compound & system & method & remark & quadrupole coupling C_Q of ⁷¹Ga [MHz] \\
\hline
amorphous InGaZnO$_{4}$ & Ga atom (bonded to 5 O at 1.86 to 2.00 Å), quenched, defect-free, sample ID 7 & r2SCAN with semicore states & such values missed their lab check; a learned potential made the glass & 15.9 \\